When a neutral Si vacancy in Ge3Si3N8 (P31c) (28-atom cell) is calculated with r2SCAN meta-GGA, the mean outward relaxation of the nearest neighbours around the defect is 0.118 Å and the maximum change in position of a host atom is 0.313 Å.

We ran r2SCAN meta-GGA on a neutral vacant In site in InKTe2 (I4/mcm, No. 140) (supercell size: 32 atoms) and found that its mean outward relaxation of the nearest neighbours around the defect is 0.288 Å and its maximum change in position of a host atom is 0.323 Å.

We ran DFT (PBE) on a neutral vacant In site (site 2 of 5) in AlIn5N6 (P3m1, No. 156) (supercell size: 36 atoms) and found that its mean outward relaxation of the nearest neighbours around the defect is 0.210 Å and its maximum change in position of a host atom is 0.278 Å.

When neutral Ca on the Mg site in CaMg3O8 (R-3, No. 148) (supercell size: 24 atoms) is calculated with DFT-LDA, the mean outward relaxation of the nearest neighbours around the defect is 0.161 Å and the maximum change in position of a host atom is 0.450 Å.

When a neutral vacant Sc site (site 1 of 3) in N6Sc5Y (P2/m, No. 10) (supercell size: 24 atoms) is calculated with r2SCAN meta-GGA, the mean outward relaxation of the nearest neighbours around the defect is 0.170 Å and the maximum change in position of a host atom is 0.191 Å.

When neutral Te on the Pb site in O5Pb2Te (C2/c, No. 15) (supercell size: 32 atoms) is calculated with DFT (PBEsol), the mean outward relaxation of the nearest neighbours around the defect is 0.020 Å and the maximum change in position of a host atom is 0.503 Å.

When a neutral Si vacancy in SiGe7 (Cm) (32-atom cell) is calculated with DFT (PBE), the mean outward relaxation of the nearest neighbours around the defect is -0.099 Å and the maximum change in position of a host atom is 0.413 Å.

When neutral Ni on the As site in AsNiSe (P213, No. 198) (supercell size: 24 atoms) is calculated with DFT (PBE), the mean outward relaxation of the nearest neighbours around the defect is -0.003 Å and the maximum change in position of a host atom is 0.242 Å.

We ran DFT (PBEsol) on a neutral vacant O site (site 3 of 4) in ordered Ge0.75Si0.25O2 (P2, No. 3) (supercell size: 24 atoms) and found that its mean outward relaxation of the nearest neighbours around the defect is -0.064 Å and its maximum change in position of a host atom is 0.463 Å.

When neutral Ag on the Sr site in Ag2Ge2Sr (I4/mmm, No. 139) (supercell size: 25 atoms) is calculated with r2SCAN meta-GGA, the mean outward relaxation of the nearest neighbours around the defect is -0.011 Å and the maximum change in position of a host atom is 0.106 Å.

We ran DFT (PBE) on a neutral In vacancy (10-fold site) in KCo2In9 (P6/mmm) (24-atom cell) and found that its mean outward relaxation of the nearest neighbours around the defect is -0.049 Å and its maximum change in position of a host atom is 0.172 Å.

We ran rev-vdW-DF2 on neutral Te on the Mo site in MoSTe (P-3m1, No. 164) (+3% biaxial strain in the (0001) plane of the ordered structure, 24-atom supercell) and found that its mean outward relaxation of the nearest neighbours around the defect is 0.227 Å and its maximum change in position of a host atom is 0.320 Å.